Computed values

1. CoSi2 (space group Fm-3m), added C atom, having taken the site of one Co, which it pushed off: r2SCAN (remark: not checked against measurements; probably only metastable against splitting into two defects) formation energy relative to the most stable C site in the extreme Co-rich limit, where a native defect has zero formation energy 0.34 eV, formation energy relative to the most stable C site in the extreme Si-rich limit, where a native defect has zero formation energy 1.28 eV, formation energy above that of the most favorable C site, for chemical potentials at the middle of their allowed range 0.81 eV
2. PtSi (space group Pnma), C_Pt-derived rearranged defect: PBEsol (remark: not checked against measurements; a lower pair with a displaced host atom isn't counted; the crystal distorts easily, so it may depend on the cell; a host atom left its site as it relaxed) formation energy relative to the most stable C site in the extreme Pt-rich limit, where a native defect has zero formation energy 0.00 eV, formation energy relative to the most stable C site in the extreme Si-rich limit, where a native defect has zero formation energy 0.00 eV, formation energy above that of the most favorable C site, for chemical potentials at the middle of their allowed range 0.00 eV